Computed values

[r2SCAN] ScB3O6 (Ibam, no. 72): theoretical density = 3.23 g/cc, energy above the convex hull of competing phases = 67 meV per atom, cohesive energy Ec = 6.82 eV per atom
[r2SCAN] intermetallic Ta2Nb5W5 (C2/m, no. 12): G = 66 GPa, elastic modulus (E) = 180 GPa